Simulation summary

[r²SCAN] Mg8IrCu2 in C2/m: elastic stiffness C11 = 86.7 GPa, elastic stiffness C12 = 24.5 GPa, elastic stiffness C13 = 37.5 GPa, elastic stiffness C22 = 107 GPa, elastic stiffness C23 = 43.6 GPa, elastic stiffness C33 = 118 GPa